crystal, symmetry, system, functional, remark, result
tetragonal AuCoSi₂Sr₂, P4̄m2, -, SevenNet-0 (machine-learned potential), not the ground state; doubtful: it relaxed to a cell whose proportions differ from the given one's by over 8%, heat of formation -0.4 eV/atom
monoclinic Cl₂PoTe, C2/m, -, r²SCAN+D3(BJ), -, mean atomic volume 30 A^3/atom
tetragonal AsGa₃Sb₂, P4̄m2, -, DFT (PBEsol), -, lowest zone-center optical phonon frequency (negative if imaginary) 41.43 cm^-1; Tr(κL)/3 at 300 K 16.75 W/mK; phonon thermal conductivity κph in the plane normal to c at 300 K 18.42 W/mK; lattice contribution to the c-axis thermal conductivity at 300 K 13.41 W/mK; average lattice thermal conductivity of the isotopically pure crystal at 300 K 17.05 W/mK
delafossite CuLaO₂, -, "+3% uniaxial strain along [11-20], other dimensions held", SCAN0, -, "calculated direct band gap 4.808 eV; strain energy 7.258 meV atom⁻¹; σ (uniaxial, tension positive) 4.982 GPa"
RbK4CuSb2, R-3m, -, DFT (PBEsol), -, mean atomic volume 36 A^3/atom
trigonal CaGa₂Pd₂Sr, P3̄m1, on the lattice of SrCaAu2Ga2, DFT (r2SCAN), -, N(E) within ~0.2 eV of EF 0.609 states/eV per atom
trigonal RbScTe₂, P3̄m1, -, TASK, -, conduction-band effective mass 0.87 m_e
tetragonal AuInSn, P4₂/mmc, -, hybrid DFT (HSE06), -, mean atomic volume 25 A^3/atom
tetragonal Al₂GaN₃, P4/nmm, -, DFT (PBEsol), -, lowest zone-center optical phonon frequency (negative if imaginary) 148.8 cm^-1; Tr(κL)/3 at 300 K 19.87 W/mK; phonon thermal conductivity κph in the plane normal to c at 300 K 22.54 W/mK; lattice contribution to the c-axis thermal conductivity at 300 K 14.54 W/mK; average lattice thermal conductivity of the isotopically pure crystal at 300 K 19.96 W/mK
tetragonal Ge₂Ni₂PdPt, P4mm, -, PET-OMat-S (machine-learned potential), -, elastic stiffness c44 34.22 GPa; ν (Hill average) 0.390; vL (polycrystal) 4.481 km/s; polycrystalline shear wave velocity 1.903 km/s; θD^el 266.6 K
KPbIrH6, F-43m, -, TASK, doubtful, hole effective mass (harmonic mean over directions) 2.657 m_e
monoclinic BiNbO₄, P2/c, -, HSE12s+SOC, -, lowest zone-center optical phonon frequency (negative if imaginary) 13.81 cm^-1